Calculated properties

We ran PBEsol on RbK2TlBr4 (P2/m, no. 10) (+1.2% (001) biaxial strain) and found that its low-frequency dielectric constant is 8.6.
We ran r2SCAN on KScPo$_2$ (P6$_3$/mmc, no. 194) and found that its low-frequency dielectric constant is 16.3.